{"formula": "Cu2CeSi2", "case": "slab model of the (100) surface, thickness ≈ 8 Å, La substituted for the outermost Ce", "xc": "HSE", "theoretical band gap [eV]": 0.00}
{"formula": "tetragonal MgCdY2As2O2", "sg": "P-4m2", "xc": "HSE", "theoretical band gap [eV]": 1.67}
{"formula": "RbPbTlBr6", "sg": "P312", "xc": "r²SCAN", "theoretical band gap [eV]": 1.64}
{"formula": "Ca2ScOsO6", "sg": "P21/c", "case": "(010) surface, 8.4 Å film", "xc": "HISS", "remark": "not the ground state", "theoretical band gap [eV]": 2.84}
{"formula": "tetragonal NiPdPt3Fe5(110) slab", "sg": "P4mm", "case": "thickness t = 3.8 Å", "xc": "HSE", "theoretical band gap [eV]": 0.00}
{"formula": "monoclinic Ni4PdFe(100) slab", "sg": "C2/m", "case": "thickness t = 7.5 Å", "xc": "GGA-PBEsol", "theoretical band gap [eV]": 0.00}
{"formula": "monoclinic TiNb2C3(010) slab", "sg": "C2/m", "case": "thickness t = 4.7 Å", "xc": "HSE", "theoretical band gap [eV]": 0.00}
{"formula": "orthorhombic Al4CoTi(010) slab", "sg": "Amm2", "case": "thickness t = 5.9 Å", "xc": "LDA", "theoretical band gap [eV]": 0.00}
{"formula": "hexagonal InTi2N(10-10) slab", "sg": "P63/mmc", "case": "thickness t = 7.9 Å", "xc": "r²SCAN", "theoretical band gap [eV]": 0.00, "measured": "bulk InTi2N (Cr2AlC type, P63/mmc): band gap = 0 eV (a metal, no gap)"}
{"formula": "hexagonal RuTi5(10-10) slab", "sg": "P63/mmc", "case": "thickness t = 14.1 Å", "xc": "r²SCAN", "theoretical band gap [eV]": 0.00}
{"formula": "PtTe", "case": "slab model of the (101) surface, thickness ≈ 14 Å, Se substituted for the outermost Te", "xc": "HISS", "theoretical band gap [eV]": 1.08}
{"formula": "NbNi", "sg": "P4/mmm", "case": "(110) surface, 5.7 Å film", "xc": "GGA-PBEsol", "theoretical band gap [eV]": 0.00}
{"formula": "triclinic NbTaAs4", "sg": "P1", "xc": "TM", "theoretical band gap [eV]": 0.00}
{"formula": "orthorhombic Ni4Mo5TaRu6", "sg": "Fmm2", "xc": "r²SCAN+rVV10", "theoretical band gap [eV]": 0.00}
{"formula": "tetragonal InAgAu(110) slab", "sg": "I4mm", "case": "thickness t = 10.1 Å", "xc": "r²SCAN", "theoretical band gap [eV]": 0.00}
{"formula": "hexagonal Al6FeGe2(10-10) slab", "sg": "P-62m", "case": "thickness t = 17.5 Å", "xc": "v2-sregTM", "theoretical band gap [eV]": 0.00}
{"formula": "LaGa2Si2", "sg": "P-3m1", "case": "(11-20) surface, 12.8 Å film", "xc": "r²SCAN", "theoretical band gap [eV]": 0.00}
{"formula": "Sc4As2PS", "sg": "Imma", "xc": "GGA-PBEsol", "theoretical band gap [eV]": 0.00}
{"formula": "SrLa2Cu6", "case": "(10-10) film, about 13 Å thick ({11-20} on the underlying hexagonal axes), with Ni for the outermost Cu", "xc": "HSE", "theoretical band gap [eV]": 0.00}
{"formula": "monoclinic SnPbSr2O6", "sg": "P21/c", "xc": "r²SCAN", "theoretical band gap [eV]": 1.59}
{"formula": "orthorhombic V4Ca5SrO14", "sg": "Amm2", "xc": "HSE", "theoretical band gap [eV]": 0.00}
{"formula": "tetragonal Fe2GeSi(110) slab", "sg": "P4/mmm", "case": "thickness t = 9.9 Å", "xc": "r²SCAN", "theoretical band gap [eV]": 0.00}
{"formula": "MgTiZn", "sg": "P4/nmm", "case": "(001) surface, 10.3 Å film", "xc": "r²SCAN+D3(BJ)", "theoretical band gap [eV]": 0.00}
{"formula": "Hg2MgBe2Se3Te2", "sg": "Cm", "xc": "HSE", "theoretical band gap [eV]": 1.22}